Simulation summary

With PET-OMat-S (machine-learned potential), we obtain for cubic YH3 (+1.2% (001) biaxial strain) a strain energy of 0.451 meV/atom and a mean biaxial stress (tension positive) of 0.703 GPa.

Calculations on a sheet of CaI2 with rSCAN yield a hole effective mass (harmonic mean over directions) of 0.609 m_e.

With non-SCC DFTB (tight binding), we obtain for 4H-SiC in P63mc (+1.5% (0001) biaxial strain) a lowest zone-center optical phonon frequency (negative if imaginary) of 196.2 cm⁻¹.

Calculations on orthorhombic ordered Zr0.75Ti0.25O2 in Pmm2 with HSEsol yield a theoretical band-gap energy of 4.3 eV.

Calculations on orthorhombic Y3GeN3O2 in Fmm2 (under biaxial strain of +1.5% in the (001) plane, other dimensions fixed) with DFT (PBEsol) yield a hole effective mass (harmonic mean over directions) of 0.967 m_e, a strain energy of 6.115 meV/atom and a mean biaxial stress (tension positive) of 5.376 GPa.

Calculations on rhombohedral In5Cl9 in R-3c (at 3 gigapascals) with DFT (PBEsol) yield an electron effective mass of 0.54 m_e.

With DFT-LDA, we obtain for Sc2InAlO6 in R3 (-1% biaxial strain in the (0001) plane) a theoretical band-gap energy of 4.0 eV.

With DFT (r2SCAN), we obtain for YPd2Sb2 in P4/nmm an average volume per atom of 22 A^3/atom.